Computed values

- Ni4Nb2O9 (Pbcn): r2SCAN+U ρ 5.90 g/cm³, energy relative to the most stable decomposition products 12 meV atom⁻¹
- intermetallic VCo₃Be₂ (Cmcm): r2SCAN meta-GGA ρ 7.06 g/cm³, energy relative to the most stable decomposition products 55 meV atom⁻¹, atomization energy per atom 4.61 eV per atom, total density of states (TDOS) at E_F 0.16 per eV per atom
- magnesium niobium iron phosphide MgNbFe₂P₂ (P4/nmm): r2SCAN meta-GGA ρ 5.80 g/cm³, energy relative to the most stable decomposition products 102 meV atom⁻¹, atomization energy per atom 4.62 eV per atom, total density of states (TDOS) at E_F 0.53 per eV per atom
- Ge3Se4 (P21/m): r2SCAN+rVV10 ρ 5.02 g/cm³, atomization energy per atom 3.49 eV per atom, total density of states (TDOS) at E_F 0.037 per eV per atom
- As₆B₁₆Cr₃V₃₃ (I4): r2SCAN meta-GGA ρ 6.48 g/cm³, energy relative to the most stable decomposition products 9 meV atom⁻¹, atomization energy per atom 5.59 eV per atom, total density of states (TDOS) at E_F 0.35 per eV per atom
- copper vanadium oxide Cu₃VO₆ (P1̄): r2SCAN meta-GGA ρ 5.21 g/cm³, energy relative to the most stable decomposition products 63 meV atom⁻¹, atomization energy per atom 4.63 eV per atom
- wurtzite cadmium oxide: r2SCAN meta-GGA ρ 6.56 g/cm³, energy relative to the most stable decomposition products 78 meV atom⁻¹, atomization energy per atom 3.13 eV per atom; vs measured: CdO (Fm-3m): cohesive energy = 148 kcal/mol (six-coordinate structure); CdO (cubic, Fm-3m): density = 8150 kg/m³ (298 K)
- chalcopyrite copper gallium diselenide: r2SCAN meta-GGA ρ 5.55 g/cm³, energy relative to the most stable decomposition products -43 meV atom⁻¹, atomization energy per atom 3.52 eV per atom; vs measured: density = 5.56 g/cm³ (chalcopyrite), cohesive energy = 3.456 eV per atom (mass spectrometry)
- Cd₃Se₂Te (Imm2): r2SCAN+rVV10 ρ 5.68 g/cm³, energy relative to the most stable decomposition products 8 meV atom⁻¹, atomization energy per atom 2.63 eV per atom
- Nb5N4 (P1): r2SCAN meta-GGA ρ 8.21 g/cm³, energy relative to the most stable decomposition products 72 meV atom⁻¹, atomization energy per atom 6.87 eV per atom, total density of states (TDOS) at E_F 0.31 per eV per atom
- NiAs-type NiBi (P63/mmc): r2SCAN+rVV10 ρ 11.73 g/cm³, atomization energy per atom 3.73 eV per atom, total density of states (TDOS) at E_F 0.615 per eV per atom
- DyNiPtO4 (P-1): r2SCAN+U ρ 9.36 g/cm³, energy relative to the most stable decomposition products 96 meV atom⁻¹, total density of states (TDOS) at E_F 0.13 per eV per atom